DFT results

We ran r²SCAN on Au3Ca2PdZn4 [P-4m2] and found that its 4d-projected electron count per Pd site in the occupied bands is 9.6, its normalized first moment of the occupied Pd 4d projected density of states about EF is -2.97 eV, its 5d-projected electron count per Au site in the occupied bands is 9.8, its normalized first moment of the occupied Au 5d projected density of states about EF is -5.04 eV, its 3d-projected electron count per Zn site in the occupied bands is 10 and its normalized first moment of the occupied Zn 3d projected density of states about EF is -7.53 eV. When IrLa2Zn16 [R3m] is calculated with r²SCAN, the volume-normalised absorption cross-section of a small spherical particle in water over 400–700 nm is 15 μm²/μm³ and the volume-normalised absorption cross-section of a small spherical particle in water over 700–1350 nm is 4.0 μm²/μm³.